monoclinic Rh$_{2}$CoNi (space group C2/m, #12) | r2SCAN meta-GGA | average of the 12 shortest interatomic distances from the Rh site: 2.609 Å
monoclinic RhPt$_{5}$ (space group C2/m, #12) | r2SCAN meta-GGA | average of the 12 shortest interatomic distances from the Rh site: 2.754 Å